Within DD-PBE0 on HSE06 geometries, Li on Al's site next to Sc on Al's site in wurtzite AlN (space group P63mc) (charge -1, spin 1/2, about Cs symmetry, nucleus: Al with 4 N at 1.88 to 1.91 Å, 2.92 Å from the atom with the most spin) (remark: the isotropic part lacks core polarization) is found to have an a_iso(²⁷Al) of 7.54 MHz and a b(²⁷Al) = (A∥ − A_iso)/2 of 0.35 MHz.

Within HSE06, the Va_Al–Ga_Al center in α-Al2O3 (space group R-3c, #167) (charge -2, spin 1/2, about C1 symmetry, nucleus: Al with 6 O at 1.83 to 1.96 Å, 1.86 Å from the atom with the most spin) (remark: the isotropic part lacks core polarization) is found to have an a_iso(²⁷Al) of -25.3 MHz and a b(²⁷Al) = (A∥ − A_iso)/2 of 1.29 MHz.